Simulation summary

Within LDA, CaAgZnSi₂ (I4̄m2, #119) (biaxially strained by +3% in the (001) plane, cell otherwise fixed) is found to have a min. optical phonon freq. at Γ (imag. as negative) of 60.46 1/cm.